Calculated properties

crystal  case  method  remark  result
gaseous IrF  name: iridium monofluoride  r²SCAN-D4//ωB97X-D3(BJ)  not checked against measurements; includes a large, rough spin-orbit shift  vertical IP 9.54 eV; AIE 9.49 eV; VEA 1.62 eV; EA (adiabatic) 1.78 eV; VDE of the anion 2.12 eV
gaseous SiS2  name: silicon disulfide  CCSD(T)//ωB97X-D3(BJ)  -  vertical IP 10.33 eV; AIE 10.25 eV
gaseous BBr3(thf)  name: tribromo(tetrahydrofuran)boron  r²SCAN-D4//ωB97X-D3(BJ)  not checked against measurements  vertical IP 8.78 eV; AIE 8.65 eV; EA_ad (anion is a loosely bound fragment complex) 0.61 eV; vertical detachment energy of the anion (weakly bound fragments) 2.18 eV
gaseous BCl2(NHMe)  name: dichloro(methylamino)borane  r²SCAN-D4//ωB97X-D3(BJ)  this method's mean absolute error is over its lab check's limit  vertical IP 9.77 eV
gaseous CFCl  name: chlorofluoromethylene  ωB97M-V//ωB97X-D3(BJ)  -  vertical IP 10.95 eV; AIE 10.12 eV; EA (adiabatic) 0.99 eV
gaseous Ge2H4  name: digermene  B2GP-PLYP-D3(BJ)//ωB97X-D3(BJ)  -  vertical IP 8.11 eV
gaseous Ga(C5Me5)Me2  name: dimethyl(pentamethylcyclopentadienyl)gallium  r²SCAN-D4//ωB97X-D3(BJ)  not checked against measurements  vertical IP 7.06 eV; adiabatic IP (cation undergoes rearrangement) 6.58 eV; AEA with rearrangement upon electron attachment 0.21 eV; VDE of the anion after isomerisation 1.13 eV
gaseous ReS3  name: rhenium trisulfide  CCSD(T)//ωB97X-D3(BJ)  not checked against measurements  vertical IP 9.40 eV; AIE 9.00 eV; VEA 3.21 eV; EA (adiabatic) 3.43 eV; VDE of the anion 3.45 eV
gaseous Sc(OH)2  name: dihydroxoscandium  B2GP-PLYP-D3(BJ)//ωB97X-D3(BJ)  not checked against measurements  vertical IP 6.13 eV; AIE 6.04 eV; VEA 0.57 eV; EA (adiabatic) 0.63 eV; VDE of the anion 0.62 eV
gaseous Zn(OSiMe3)  name: (trimethylsiloxo)zinc  PBE0-D3(BJ)//ωB97X-D3(BJ)  not checked against measurements  vertical IP 8.47 eV; adiabatic IP (cation undergoes rearrangement) 6.09 eV; VEA 1.59 eV; EA (adiabatic) 1.86 eV; VDE of the anion 2.24 eV
gaseous HfF2(OH)2  name: difluorodihydroxohafnium  B2GP-PLYP-D3(BJ)//ωB97X-D3(BJ)  not checked against measurements  vertical IP 12.20 eV; AIE 11.51 eV
gaseous SiHBr2I  name: dibromoiodosilane  CCSD(T)//ωB97X-D3(BJ)  -  vertical IP 9.99 eV; AIE 9.73 eV
gaseous HfCl3(StBu)  name: (tert-butanethiolato)trichlorohafnium  ωB97M-V//ωB97X-D3(BJ)  not checked against measurements  vertical IP 9.35 eV; AIE 8.93 eV; VEA 0.81 eV; EA (adiabatic) 1.10 eV; VDE of the anion 1.71 eV
gaseous SiH3(NH2)  name: aminosilane  ωB97M-V//ωB97X-D3(BJ)  not checked against measurements  vertical IP 9.99 eV; AIE 9.48 eV
gaseous RuCpCl(CO)2  name: dicarbonylchloro(cyclopentadienyl)ruthenium  r²SCAN-D4//ωB97X-D3(BJ)  not checked against measurements  vertical IP 8.08 eV; AIE 7.89 eV; VEA 0.35 eV; EA (adiabatic) 1.29 eV; VDE of the anion 1.86 eV
gaseous RhHF2  name: difluorohydridorhodium  ωB97M-V//ωB97X-D3(BJ)  not checked against measurements  vertical IP 10.95 eV; AIE 10.78 eV; VEA 2.70 eV; EA (adiabatic) 3.00 eV; VDE of the anion 3.26 eV
gaseous MoCl2  name: molybdenum dichloride  PBE0-D3(BJ)//ωB97X-D3(BJ)  not checked against measurements  vertical IP 8.83 eV; AIE 8.64 eV; VEA 1.72 eV; EA (adiabatic) 2.38 eV; VDE of the anion 2.78 eV
gaseous SnH3(OH)  name: trihydrido(hydroxo)tin  B2GP-PLYP-D3(BJ)//ωB97X-D3(BJ)  not checked against measurements  vertical IP 10.90 eV; AIE 10.27 eV
gaseous SiF2  name: silicon difluoride  r²SCAN-D4//ωB97X-D3(BJ)  this method's mean absolute error is over its lab check's limit  vertical IP 10.84 eV; EA (adiabatic) 0.50 eV
gaseous ZnCl(NEtMe)  name: chloro(ethylmethylamido)zinc  B2GP-PLYP-D3(BJ)//ωB97X-D3(BJ)  not checked against measurements  vertical IP 8.00 eV; AIE 7.81 eV; EA (adiabatic) 0.48 eV; VDE of the anion 1.81 eV
gaseous GaF3  name: gallium trifluoride  PBE0-D3(BJ)//ωB97X-D3(BJ)  -  vertical IP 14.39 eV
gaseous GaF(NH2)  name: amidofluorogallium  r²SCAN-D4//ωB97X-D3(BJ)  not checked against measurements  vertical IP 9.21 eV; AIE 7.99 eV; VEA 1.54 eV; EA (adiabatic) 1.98 eV; VDE of the anion 2.33 eV
gaseous GeCl3(OCH2CF3)  name: trichloro(2,2,2-trifluoroethoxy)germane  B2GP-PLYP-D3(BJ)//ωB97X-D3(BJ)  not checked against measurements  vertical IP 11.71 eV; AIE 10.77 eV; VEA 0.33 eV; EA (adiabatic) 1.91 eV; VDE of the anion 3.65 eV
gaseous Ru(CO)4  name: tetracarbonylruthenium  B2GP-PLYP-D3(BJ)//ωB97X-D3(BJ)  not checked against measurements  vertical IP 8.61 eV; AIE 7.79 eV; VEA 1.41 eV; EA (adiabatic) 1.96 eV; VDE of the anion 2.42 eV
gaseous ZrMeCl3  name: trichloro(methyl)zirconium  CCSD(T)//ωB97X-D3(BJ)  not checked against measurements  vertical IP 10.57 eV; AIE 9.64 eV; VEA 0.59 eV; EA (adiabatic) 1.19 eV; VDE of the anion 1.80 eV
gaseous RuCpMe(CO)2  name: dicarbonyl(cyclopentadienyl)(methyl)ruthenium  B2GP-PLYP-D3(BJ)//ωB97X-D3(BJ)  not checked against measurements; an electronic state is unsure  vertical IP 8.44 eV
gaseous GaMe2(OPh)  name: dimethyl(phenoxo)gallium  r²SCAN-D4//ωB97X-D3(BJ)  not checked against measurements  vertical IP 7.86 eV; AIE 7.39 eV; EA (adiabatic) 0.59 eV; VDE of the anion 1.58 eV
gaseous TaH5  name: tantalum pentahydride  B2GP-PLYP-D3(BJ)//ωB97X-D3(BJ)  not checked against measurements  vertical IP 11.07 eV; adiabatic IP (cation undergoes rearrangement) 8.46 eV; VEA 1.06 eV; EA (adiabatic) 1.27 eV; VDE of the anion 1.54 eV
gaseous cyclohexene  -  r²SCAN-D4//ωB97X-D3(BJ)  this method's mean absolute error is over its lab check's limit  vertical IP 8.80 eV
gaseous Ni(vtms)(CO)2  name: dicarbonyl(vinyltrimethylsilane)nickel  PBE0-D3(BJ)//ωB97X-D3(BJ)  not checked against measurements; the double hybrid and the other functionals disagree  vertical IP 7.74 eV; AIE 7.31 eV
gaseous TeMe(NHMe)  name: methyl(methylamido)tellurium  B2GP-PLYP-D3(BJ)//ωB97X-D3(BJ)  not checked against measurements  vertical IP 7.93 eV; AIE 7.27 eV
gaseous PbO2  name: lead dioxide  B2GP-PLYP-D3(BJ)//ωB97X-D3(BJ)  not checked against measurements  vertical IP 11.06 eV; adiabatic IP (cation undergoes rearrangement) 7.55 eV; VEA 1.08 eV; EA (adiabatic) 2.17 eV; VDE of the anion 3.19 eV